Simulation summary

ScAl2N3 (I-4m2); PBEsol; formation energy: -1.49 eV per atom
Co2RhTa (P4/mmm); r2SCAN (remark: doubtful: it includes the strain energy of another functional's geometry); formation energy: -0.24 eV per atom
Pd2GeSi (Pmm2); PBEsol; formation energy: -0.51 eV per atom
α-Zr2N2S; PBE; formation energy: -1.72 eV per atom
InCuPd2 (P-6m2); PET-OMAD-S (machine-learned potential); formation energy: -0.14 eV per atom
InPd2Y (Fm-3m); PBEsol; formation energy: -0.83 eV per atom
WNbSi4 (P4/mmm); PBEsol; formation energy: -0.51 eV per atom
half-Heusler ZnLiAs (F-43m); LAK; formation energy: -0.59 eV per atom
ZnGeN2 (R-3m); MACE-MPA-0 (machine-learned potential); formation energy: 0.20 eV per atom
AlIn2P3 (I-4m2); r2SCAN+D3(BJ); formation energy: -0.47 eV per atom
nickeline (NiAs) (P63/mmc); r2SCAN; formation energy: -0.30 eV per atom; vs expt.: formation enthalpy -72 kJ/mol (hexagonal, 298 K)
L12 Tl3La (Pm-3m); PET-OMAD-S (machine-learned potential); formation energy: -0.34 eV per atom; vs expt.: formation enthalpy -181 kJ/mol (AuCu3 type, 298 K, calorimetry)
KMgBi (P4/nmm); MS2; formation energy: -0.47 eV per atom
Hf2NbCN2 (P3m1); PBEsol; formation energy: -1.45 eV per atom
WC-type TaN; r2SCAN; formation energy: -1.33 eV per atom; vs expt.: TaN (hexagonal): formation enthalpy -251 kJ/mol (298 K)
Al5TaTi2 (P4/mmm); r2SCAN; formation energy: -0.40 eV per atom